First-principles data

With B2GP-PLYP-D3(BJ)//ωB97X-D3(BJ), we obtain for bond scission in a free SiCl(NH3) molecule to form SiCl and NH3 (remark: not checked against measurements) a bond strength (BDE, 0 K) of 0.84 eV. Calculations on the TaHCl + H channel of gas-phase TaH2Cl dissociation with r²SCAN-D4//ωB97X-D3(BJ) (remark: not checked against measurements; a ground state's spin is unsure) yield a bond strength (BDE, 0 K) of 3.20 eV. Calculations on the MoOF2 + O channel of gas-phase MoO2F2 dissociation with CCSD(T)//ωB97X-D3(BJ) (remark: not checked against measurements; some of this molecule's thresholds have a large triples correction) yield a bond strength (BDE, 0 K) of 6.43 eV. With r²SCAN-D4//ωB97X-D3(BJ), we obtain for the gas-phase dissociation SnCp(OH) → SnCp + OH (remark: not checked against measurements) a bond strength (BDE, 0 K) of 3.97 eV. With r²SCAN-D4//ωB97X-D3(BJ), we obtain for the gas-phase dissociation SiH3(CF3) → SiH3 + CF3 (remark: not checked against measurements) a bond strength (BDE, 0 K) of 3.30 eV. With B2GP-PLYP-D3(BJ)//ωB97X-D3(BJ), we obtain for the gas-phase dissociation InHMe2 → InHMe + CH3 (remark: not checked against measurements) a bond strength (BDE, 0 K) of 2.67 eV. With CCSD(T)//ωB97X-D3(BJ), we obtain for the gas-phase dissociation Si(O)MeCl → SiMeCl + O (remark: not checked against measurements) a bond strength (BDE, 0 K) of 6.11 eV. With B2GP-PLYP-D3(BJ)//ωB97X-D3(BJ), we obtain for the gas-phase dissociation NEtMe2 → NMe2 + C2H5 (parent molecule: ethyldimethylamine) (remark: not checked against measurements) a bond strength (BDE, 0 K) of 3.18 eV.